r²SCAN+rVV10 gives the Ca4As2O(001)/BaSnF6(10-10) interface a W_sep of 0.79 J m⁻², a minimum atom–atom distance between film and substrate of 2.20 Å and an interface dipole of 0.39 eV. r²SCAN+rVV10 predicts that R-3m NaScO2(10-14) on Pm-3m LaAlO3(110) has a W_sep of 1.20 J m⁻², a minimum atom–atom distance between film and substrate of 1.79 Å and an interface dipole of -1.11 eV. r²SCAN+rVV10 with HSE06 band edges gives I4/mcm Hf2Si(101) on P63/mmc MoS2(0001) (remark: this method failed a lab check: a barrier's change between two metals on one substrate) a φ_Bn of 0.55 eV and a φ_Bp of 0.90 eV. r²SCAN+rVV10 with HSE06 band edges gives a cubic CdSe(111)A/LaSeF(0001) heterostructure a valence-band edge of CdSe above that of LaSeF of 0.08 eV and a conduction-band edge of CdSe above that of LaSeF of -0.98 eV.